GW (G0W0 from PBE) gives Al2GaB3N6 (P3m1) ([11-20], [1-100] shear strain component = +4.5%) a calculated Eg^dir of 5.073 eV.
DFT (LDA) predicts that IrTe2 (C2/m) (remark: doubtful: it includes the strain energy of another functional's geometry) has a relative energy (pyrite phase = 0) of -43.27 meV atom⁻¹.